Simulation summary

Crystal	Space group	System	Method	Result
PdPt3	Pm-3m	-	PBE	enthalpy of formation -0.02 eV/atom
CoAs2	P21/c	(010) surface, 11.6 Å film	PBE	ionisation energy 4.92 eV